## Al$_{3}$InBP$_{5}$ (#8)
vdW-DF-C09 results
remark: doubtful: the cell and its end members may not have kept one structure
mixing enthalpy with respect to Cm In$_{4}$BP$_{5}$ and Cm Al$_{4}$BP$_{5}$: 3.557 meV atom⁻¹